Q: What does r2SCAN+rVV10 give for C<sub>7</sub>H<sub>10</sub>O<sub>5</sub> (P1)?
A: The conduction-band density-of-states effective mass is 13 m₀, the conduction band effective density of states N<sub>c</sub> at 300 K is 1.2e+21 cm^-3, the CB1–CB2 separation is 0.43 eV, the hole mass is 20 m₀, the valence band DOS mass is 18 m₀ and the valence band effective density of states N<sub>v</sub> at 300 K is 1.9e+21 cm^-3.

Task: estimate the r2SCAN+U result for FeGa2SnO6 (P1).
Answer: conduction-band density-of-states effective mass 0.16 m₀, conduction band effective density of states N<sub>c</sub> at 300 K 1.6e+18 cm^-3, energy separation to the next conduction band of the same spin 3.64 eV, separation between E<sub>c</sub>↑ and E<sub>c</sub>↓ 0.13 eV, hole mass 27 m₀ and valence band DOS mass 18 m₀

Q: What does r2SCAN+rVV10 give for Br<sub>8</sub>N<sub>4</sub>P<sub>4</sub> (P4<sub>2</sub>/n)?
A: The conduction-band density-of-states effective mass is 1.8 m₀, the conduction band effective density of states N<sub>c</sub> at 300 K is 6e+19 cm^-3, the CB1–CB2 separation is 0.00 eV, the hole mass is 18 m₀, the valence band DOS mass is 13 m₀ and the valence band effective density of states N<sub>v</sub> at 300 K is 1.2e+21 cm^-3.

Q: What does r2SCAN+rVV10 give for EuY2Se4 (Pnma)?
A: The conduction-band density-of-states effective mass is 0.70 m₀, the conduction band effective density of states N<sub>c</sub> at 300 K is 1.5e+19 cm^-3, the energy separation to the next conduction band of the same spin is 0.23 eV, the valence band DOS mass is 43 m₀, the valence band effective density of states N<sub>v</sub> at 300 K is 7.1e+21 cm^-3 and the spacing between the uppermost valence band and the next one of like spin is 0.00 eV.

Q: What does r²SCAN give for 6-MnP4 (P-1)?
A: The conduction-band density-of-states effective mass is 3.5 m₀, the conduction band effective density of states N<sub>c</sub> at 300 K is 1.7e+20 cm^-3, the CB1–CB2 separation is 0.07 eV, the hole mass is 1.6 m₀, the valence band DOS mass is 1.6 m₀ and the valence band effective density of states N<sub>v</sub> at 300 K is 4.9e+19 cm^-3.

Task: estimate the r2SCAN+rVV10 result for K<sub>3</sub>Sr<sub>2</sub>Te<sub>6</sub>U (C2/m).
Answer: conduction-band density-of-states effective mass 7.3 m₀, conduction band effective density of states N<sub>c</sub> at 300 K 5e+20 cm^-3, energy separation to the next conduction band of the same spin 0.00 eV, hole mass 4.0 m₀, valence band DOS mass 6.4 m₀ and valence band effective density of states N<sub>v</sub> at 300 K 4.1e+20 cm^-3

Task: estimate the r²SCAN result for CaZn(AsO4)F (C2/c).
Answer: conduction-band density-of-states effective mass 0.43 m₀, conduction band effective density of states N<sub>c</sub> at 300 K 7e+18 cm^-3, CB1–CB2 separation 1.83 eV, hole mass 3.4 m₀, valence band DOS mass 6.4 m₀ and valence band effective density of states N<sub>v</sub> at 300 K 4.1e+20 cm^-3

Q: What does r2SCAN+U give for MnCr3O8 (Cmc21)?
A: The conduction-band density-of-states effective mass is 5.3 m₀, the conduction band effective density of states N<sub>c</sub> at 300 K is 3.1e+20 cm^-3, the energy separation to the next conduction band of the same spin is 0.00 eV, the separation between E<sub>c</sub>↑ and E<sub>c</sub>↓ is 1.70 eV, the hole mass is 3.8 m₀ and the valence band DOS mass is 4.5 m₀.

Q: What does r2SCAN+rVV10 give for O<sub>8</sub>ReScW (P3m1)?
A: The conduction-band density-of-states effective mass is 5.4 m₀, the conduction band effective density of states N<sub>c</sub> at 300 K is 3.2e+20 cm^-3, the CB1–CB2 separation is 0.00 eV, the hole mass is 5.6 m₀, the valence band DOS mass is 16 m₀ and the valence band effective density of states N<sub>v</sub> at 300 K is 1.6e+21 cm^-3.

Q: What does r2SCAN+rVV10 give for Al<sub>2</sub>As<sub>4</sub>Ba<sub>3</sub> (C2/c)?
A: The conduction-band density-of-states effective mass is 1.4 m₀, the conduction band effective density of states N<sub>c</sub> at 300 K is 4.1e+19 cm^-3, the CB1–CB2 separation is 0.01 eV, the hole mass is 0.48 m₀, the valence band DOS mass is 0.75 m₀ and the valence band effective density of states N<sub>v</sub> at 300 K is 1.6e+19 cm^-3.

Q: What does r²SCAN give for F<sub>6</sub>K<sub>4</sub>Pb (R-3c)?
A: The conduction-band density-of-states effective mass is 7.5 m₀, the conduction band effective density of states N<sub>c</sub> at 300 K is 5.1e+20 cm^-3, the CB1–CB2 separation is 0.00 eV, the hole mass is 7.6 m₀, the valence band DOS mass is 9.2 m₀ and the valence band effective density of states N<sub>v</sub> at 300 K is 7e+20 cm^-3.

Task: estimate the r²SCAN result for AgCd2PuO6 (R3).
Answer: conduction-band density-of-states effective mass 3.7 m₀, conduction band effective density of states N<sub>c</sub> at 300 K 1.8e+20 cm^-3, energy separation to the next conduction band of the same spin 0.27 eV, hole mass 4.6 m₀, valence band DOS mass 9.3 m₀ and valence band effective density of states N<sub>v</sub> at 300 K 7.1e+20 cm^-3